Simulation summary

Q: What does PBEsol + Landauer transport give for the magnesium impurity at a Σ13 (431)/[-111] symmetric tilt grain boundary in face-centered cubic copper (replacing Cu, 1.02 solute atoms per nm²) (remark: the same calculation in r2SCAN missed its lab check on pure metals' clean boundaries; may not be converged)?
A: The increase in resistance-area product over the clean boundary is -0.003 fΩ m², the resistance-area product is 0.138 fΩ m², the mean electron reflectivity is 13.8 % and the Landauer conductance per unit cross-sectional area is 0.9984 ×10¹⁵ S/m².

Q: What does PBEsol + Landauer transport give for the fcc Ir Σ3(112)[1-10] symmetric tilt GB with Ag solute (replacing Ir, 1.38 solute atoms per nm²) (remark: the same calculation in r2SCAN missed its lab check on pure metals' clean boundaries; may not be converged)?
A: The increase in resistance-area product over the clean boundary is 0.012 fΩ m², the resistance-area product is 0.575 fΩ m², the mean electron reflectivity is 53.6 % and the Landauer conductance per unit cross-sectional area is 0.9329 ×10¹⁵ S/m².

Q: What does LAK + Landauer transport give for H at the Σ3 (111)[1-10] STGB in bcc W (interstitial solute, 2.87×10¹⁴ atoms/cm²) (remark: the same calculation in r2SCAN missed its lab check on pure metals' clean boundaries; may not be converged)?
A: The increase in resistance-area product over the clean boundary is 0.13 fΩ m², the resistance-area product is 1.80 fΩ m², the mean electron reflectivity is 57.1 % and the Landauer conductance per unit cross-sectional area is 0.3162 ×10¹⁵ S/m².

Task: estimate the r2SCAN + Landauer transport result for the bcc Mo Σ7(321)[-111] symmetric tilt GB with Ru solute (replacing Mo, 2.69 solute atoms per nm²) (remark: this method missed its lab check on pure metals' clean boundaries; the solute changed the boundary's structure; may not be converged).
Answer: increase in resistance-area product over the clean boundary 0.063 fΩ m², resistance-area product 0.830 fΩ m², mean electron reflectivity 49.7 % and Landauer conductance per unit cross-sectional area 0.5988 ×10¹⁵ S/m²

Task: estimate the LDA + Landauer transport result for Ru substituting for Al at the Σ5 (210)[001] symmetric tilt grain boundary in CsCl-type RuAl (2.51 solute atoms per nm²) (remark: the same calculation in r2SCAN missed its lab check on pure metals' clean boundaries; the functionals differ on the solute's moment; may not be converged; its magnetic state is unsure).
Answer: increase in resistance-area product over the clean boundary 0.14 fΩ m², resistance-area product 1.83 fΩ m², mean electron reflectivity 71.0 % and Landauer conductance per unit cross-sectional area 0.3888 ×10¹⁵ S/m²

Q: What does PBEsol + Landauer transport give for Ag substituting for Al at the Σ5 (310)[001] symmetric tilt grain boundary in L12 Al3Sc (0.95 solute atoms per nm²) (remark: the same calculation in r2SCAN missed its lab check on pure metals' clean boundaries; may not be converged)?
A: The increase in resistance-area product over the clean boundary is 0.070 fΩ m², the resistance-area product is 1.82 fΩ m², the mean electron reflectivity is 51.5 % and the Landauer conductance per unit cross-sectional area is 0.2822 ×10¹⁵ S/m².

Task: estimate the r2SCAN + Landauer transport result for the Zn impurity in the coherent twin boundary (Σ3 [1-10](111) symmetric tilt) of FCC Rh (replacing Rh, 1.33 solute atoms per nm²) (remark: this method missed its lab check on pure metals' clean boundaries; may not be converged).
Answer: increase in resistance-area product over the clean boundary 0.0751 fΩ m², resistance-area product 0.149 fΩ m², mean electron reflectivity 24.8 % and Landauer conductance per unit cross-sectional area 1.665 ×10¹⁵ S/m²

Task: estimate the LAK + Landauer transport result for zinc at a Σ5 coincidence-site-lattice symmetric tilt boundary in fcc Al, (310) plane and [001] tilt axis (replacing Al, 0.99 solute atoms per nm²) (remark: the same calculation in r2SCAN missed its lab check on pure metals' clean boundaries; may not be converged).
Answer: increase in resistance-area product over the clean boundary 0.009 fΩ m², resistance-area product 0.359 fΩ m², mean electron reflectivity 33.6 % and Landauer conductance per unit cross-sectional area 0.9355 ×10¹⁵ S/m²